Computed values

r²SCAN gives N_O near the a-SiO2/a-InGaZnO4 interface (distance from interface 1 into the amorphous InGaZnO4: 1.3 Å) (remark: one site in one model; a metastable level in HSE06; the glass itself may hold the carrier; the same calculation in HSE06 missed its lab check) a thermodynamic charge-state transition energy (+1/0) measured from the valence band top of amorphous InGaZnO4 of 0.33 eV and a thermodynamic charge-state transition energy (0/-1) measured from the valence band top of amorphous InGaZnO4 of 1.31 eV.